Calculated properties

| Compound | Space group | Case | Theory | Remark | Result | measured |
|---|---|---|---|---|---|---|
| tetragonal Ti₄AlGe | I422 | - | DFT-PBEsol | - | elastic stiffness constant C33 260.6 GPa; elastic stiffness constant C44 91.34 GPa; Hill-averaged Poisson ratio 0.268; longitudinal wave speed c_L in a polycrystal 6.622 km/s; polycrystalline shear wave velocity 3.726 km/s; θ_D from the mean sound velocity 488.3 K | - |
| tetragonal HfTiN₂S | I4mm | - | PET-OMAD-S (machine-learned potential) | - | softest optical mode frequency at q = 0 (negative if unstable) 58.89 cm-1 | - |
| tetragonal In₅As₄Sb | I4̄m2 | - | DFT-r2SCAN | - | a-axis length 4.390 angstrom; unit-cell parameter c 30.91 angstrom; ρ 5.549 g/cm3; average distance from each atom to its closest neighbor 2.672 angstrom | - |
| Ba2LaTaSe6 | R-3 | - | DFT-r2SCAN | - | volume 30.9 Å3/atom | - |
| trigonal Cd₄SSeTe₂ | P3m1 | - | DFT-r2SCAN | - | electron band mass 0.10 m0 | - |
| hexagonal LaZrZn₆ | P6̄m2 | - | OFR2 | - | density of electronic states g(E) within roughly 0.2 eV on either side of the Fermi level 0.520 states/eV per atom | - |
| tetragonal FeCu₄S₄ | I4̄2m | +1% uniaxial strain parallel to [001] | DFT-r2SCAN | - | volume 16.7 Å3/atom | - |
| orthorhombic TiW₂Sn | Ama2 | - | SevenNet-0 (machine-learned potential) | - | volume 16.9 Å3/atom | - |
| orthorhombic YScAg₃ | Cmcm | - | DFT-HSE06 | - | polycrystalline shear wave velocity 1.838 km/s; θ_D from the mean sound velocity 222.8 K | - |
| tetragonal B₂CS | I4̄2d | - | PET-OMAD-S (machine-learned potential) | - | elastic stiffness constant C44 244.8 GPa; Hill-averaged Poisson ratio 0.122; longitudinal wave speed c_L in a polycrystal 12.66 km/s; polycrystalline shear wave velocity 8.312 km/s; θ_D from the mean sound velocity 1318 K | - |
| cubic TaCo₃S₄ | P4̄3m | - | DFT (LDA) | not the ground state | density of electronic states g(E) within roughly 0.2 eV on either side of the Fermi level 1.141 states/eV per atom; degree of spin polarisation around E_F -47.49 %; maximum atom-resolved spin moment 1.616 Bohr magnetons | - |
| orthorhombic YLuZrP₃ | Cmcm | - | DFT (LDA) | - | density of electronic states g(E) within roughly 0.4 eV on either side of the Fermi level 0.280 states/eV per atom | - |
| orthorhombic YPt₂Cu₃ | Imm2 | - | MACE-MPA-0 (machine-learned potential) | - | bulk modulus 127 GPa | - |
| Li5CuO2Te | P4/mmm | - | G0W0+BSE | - | electron–hole binding energy of the lowest direct excitonic state 0.696 eV | - |
| orthorhombic AlMo₅ | Cmmm | - | DFT-r2SCAN | without LO-TO splitting | highest phonon wavenumber at q = 0 (without LO–TO splitting) 321 cm-1 | - |
| wurtzite gallium phosphide | - | -1.5% equibiaxial strain in (112̄0) | PET-MAD-S 1.6 (machine-learned potential) | - | elastic strain energy 5.005 meV atom⁻¹; average in-plane stress (tensile positive) -2.700 GPa | - |
| tetragonal Sc₃In₂Al | P4/mmm | - | AM05 | - | volume 20.7 Å3/atom | - |
| tetragonal TiTaGe | P4/nmm | - | DFT-PBEsol | - | volume 15.8 Å3/atom | - |
| orthorhombic CsAg₂Br₃ | Immm | - | SevenNet-0+D3(BJ) (machine-learned potential) | - | softest optical mode frequency at q = 0 (negative if unstable) 27.22 cm-1 | - |
| tetragonal YRu₂P₂ | I4/mmm | - | DFT-r2SCAN | - | c-axis resistivity–mean free path product 11.21 10⁻¹⁶ Ω m² | - |
| tetragonal LaRuIrP₂ | I4̄m2 | - | DFT-PBEsol | without LO-TO splitting | highest phonon wavenumber at q = 0 (without LO–TO splitting) 410 cm-1 | - |
| orthorhombic SrYAgS₂Se | Cmcm | - | r²SCAN+rVV10+SOC | - | volume 23.9 Å3/atom | - |
| SiC | P-6m2 | - | DFT-HSE06 | - | theoretical bandgap energy 0.00 eV | SiC (2H, P63mc): band gap = 3.3 eV (298 K, indirect, approximate) |
| orthorhombic Ru₃PtAl₄ | Pmmm | constrained to the Ru₃NiAl₄ lattice | DFT-r2SCAN | - | electron-phonon coupling constant λ 0.248; electron mean free path at 300 K 15.09 nm | - |
| monoclinic Ta₂WO₈ | Cm | +2.25% (001) biaxial strain, out-of-plane dimension fixed | DFT-HSE06 | doubtful: the cell isn't fully relaxed | theoretical bandgap energy 2.79 eV | - |
| cubic RbRaF₆ | Pm3̄ | +2% uniaxial strain parallel to [001] | DFT-r2SCAN | without LO-TO splitting | highest phonon wavenumber at q = 0 (without LO–TO splitting) 322 cm-1 | - |
| orthorhombic copper germanide | - | - | DFT-HSE06 | - | softest optical mode frequency at q = 0 (negative if unstable) 99.84 cm-1 | - |
| Nb2AlMo | P4/mmm | - | DFT-PBEsol | without LO-TO splitting | highest phonon wavenumber at q = 0 (without LO–TO splitting) 302 cm-1 | - |
| rhombohedral Ga₇P₃As₃Sb | R3m | -1.2% uniaxial strain parallel to [0001] | DFT-r2SCAN | - | elastic strain energy 1.519 meV atom⁻¹; σ (uniaxial, tension positive) -1.801 GPa | - |
| BiTlSe3 | R3m | - | HSE06+D3(BJ) | - | volume 26.1 Å3/atom | - |
| Cs2KNaOI2 | Immm | -2.4% biaxial strain in the (001) plane | DFT-PBEsol | - | volume 35.2 Å3/atom | - |
| Cu4SnSiS6 | Cm | -1.2% biaxial strain in the (001) plane | DFT-HSE06 | - | softest optical mode frequency at q = 0 (negative if unstable) 62.07 cm-1 | - |